crystal; space group; method; hull distance [meV per atom]; energy of cohesion [eV/atom]; ρ_calc [g/cm^3]; spin-orbit-corrected formation energy per atom [eV/atom]
K2W(O2)4; R-3c, No. 167; r²SCAN; 280; 4.18; 3.95; -1.234